Mn2AgAl3 (P4/mmm), neutral Al-on-Mn antisite, 24-atom cell by mBEEF -> density of electronic states g(E) within roughly 0.4 eV on either side of the Fermi level 0.395 states/eV per atom, DOS spin polarization near E_F -12.86 %, total magnetic moment per cell 19.97 μB, largest local magnetic moment (spin contribution) 3.089 μB
laurionite-type SrHOI, (010) surface, 6.3 Å film by HSE12+SOC -> VBM depth below vacuum 5.89 eV
CsHgBrI2 (P2_1/m), (010) surface, 6.7 Å film by r2SCAN -> VBM depth below vacuum 6.52 eV
Ti2Fe3Sb2 (R3m), Se substituting for Sb (13-fold site), 1 in 8 by PBEsol (remark: doubtful) -> energy of substitution 0.83 eV
HfV2WN2 (P4mm) by MS1 -> density of electronic states g(E) within roughly 0.2 eV on either side of the Fermi level 0.534 states/eV per atom
Ti2Ru3Ni2Al3 (C2/m), (100) surface, 11.9 Å film by PBEsol -> density of electronic states g(E) within roughly 0.2 eV on either side of the Fermi level 0.630 states/eV per atom
MgAg5Bi2Se8 (P1), close pair by r2SCAN -> density of electronic states g(E) within roughly 0.4 eV on either side of the Fermi level 0.499 states/eV per atom
L10 manganese aluminum, substitutional vanadium impurity at the Al site, 1 in 16 by PBEsol (remark: doubtful) -> energy of substitution 0.18 eV